When Ge2SeBr2 in R-3m is calculated with the Wannier-Mott model (on r2SCAN's masses and permittivity), the Wannier exciton Bohr radius a_X is 29.5 angstrom and the Wannier-Mott exciton binding energy is 0.025 eV.

We ran the Wannier-Mott model (on r2SCAN's masses and permittivity) on Hg2O in P3121 and found that its Wannier exciton Bohr radius a_X is 62.2 angstrom and its Wannier-Mott exciton binding energy is 0.011 eV.

When cubic Na3PS4 (sodium thiophosphate) in I-43m is calculated with the Wannier-Mott model (on r2SCAN's masses and permittivity), the Wannier exciton Bohr radius a_X is 5.8 angstrom and the Wannier-Mott exciton binding energy is 0.310 eV.

We ran the Wannier-Mott model (on r2SCAN's masses and permittivity) on tetragonal Li7Ag2As3 in I-4m2 and found that its Wannier exciton Bohr radius a_X is 79.0 angstrom and its Wannier-Mott exciton binding energy is 0.008 eV.

We ran the Wannier-Mott model (on r2SCAN's masses and permittivity) on tetragonal GaSn2I5 in I4/mcm and found that its Wannier exciton Bohr radius a_X is 17.2 angstrom and its Wannier-Mott exciton binding energy is 0.052 eV.

We ran the Wannier-Mott model (on r2SCAN's masses and permittivity) on monoclinic InAlS3 in Cc and found that its Wannier exciton Bohr radius a_X is 11.7 angstrom and its Wannier-Mott exciton binding energy is 0.120 eV.

When Li4CdSb2 in Pmn21 is calculated with the Wannier-Mott model (on r2SCAN's masses and permittivity), the Wannier exciton Bohr radius a_X is 42.1 angstrom and the Wannier-Mott exciton binding energy is 0.016 eV.

When tetragonal TiNF (titanium nitride fluoride) in I41md is calculated with the Wannier-Mott model (on r2SCAN's masses and permittivity), the Wannier exciton Bohr radius a_X is 6.2 angstrom and the Wannier-Mott exciton binding energy is 0.197 eV.

When hexagonal Li3As (lithium arsenide) in P63/mmc is calculated with the Wannier-Mott model (on r2SCAN's masses and permittivity), the Wannier exciton Bohr radius a_X is 21.2 angstrom and the Wannier-Mott exciton binding energy is 0.052 eV.

When triclinic MoTe4Br in P-1 is calculated with the Wannier-Mott model (on r2SCAN's masses and permittivity), the Wannier exciton Bohr radius a_X is 17.6 angstrom and the Wannier-Mott exciton binding energy is 0.037 eV.

We ran the Wannier-Mott model (on r2SCAN's masses and permittivity) on Li2BaZnAs2 in P21/c and found that its Wannier exciton Bohr radius a_X is 30.5 angstrom and its Wannier-Mott exciton binding energy is 0.024 eV.

When cubic Hg3Te2Br2 in I213 is calculated with the Wannier-Mott model (on r2SCAN's masses and permittivity), the Wannier exciton Bohr radius a_X is 9.9 angstrom and the Wannier-Mott exciton binding energy is 0.107 eV.

We ran the Wannier-Mott model (on r2SCAN's masses and permittivity) on Cu2SbAsS4 in P21/c and found that its Wannier exciton Bohr radius a_X is 21.8 angstrom and its Wannier-Mott exciton binding energy is 0.028 eV.

When orthorhombic Li2MgSnSe4 in Pmn21 is calculated with the Wannier-Mott model (on r2SCAN's masses and permittivity), the Wannier exciton Bohr radius a_X is 11.8 angstrom and the Wannier-Mott exciton binding energy is 0.127 eV.

When CuGaAlSbTe2 in Imm2 is calculated with the Wannier-Mott model (on r2SCAN's masses and permittivity), the Wannier exciton Bohr radius a_X is 97.4 angstrom and the Wannier-Mott exciton binding energy is 0.007 eV.

When SrCuSeF in P4/nmm is calculated with the Wannier-Mott model (on r2SCAN's masses and permittivity), the Wannier exciton Bohr radius a_X is 12.9 angstrom and the Wannier-Mott exciton binding energy is 0.106 eV.

When orthorhombic Cd3O2S in Cmc21 is calculated with the Wannier-Mott model (on r2SCAN's masses and permittivity), the Wannier exciton Bohr radius a_X is 38.4 angstrom and the Wannier-Mott exciton binding energy is 0.031 eV.

We ran the Wannier-Mott model (on r2SCAN's masses and permittivity) on rhombohedral Li3BaCd2P3 in R3m and found that its Wannier exciton Bohr radius a_X is 39.2 angstrom and its Wannier-Mott exciton binding energy is 0.020 eV.

When monoclinic RbAg3Te2 in C2/m is calculated with the Wannier-Mott model (on r2SCAN's masses and permittivity), the Wannier exciton Bohr radius a_X is 36.8 angstrom and the Wannier-Mott exciton binding energy is 0.026 eV.